DFT results

## Al at the Σ3 (112)[1-10] symmetric tilt grain boundary in fcc Ir, one solute atom per 0.72 nm²
DFT-PBEsol results
remark: the same calculation in r2SCAN missed its lab check
segregation energy from a substitutional site in bulk Ir (negative if bound) (most stable site): -0.10 eV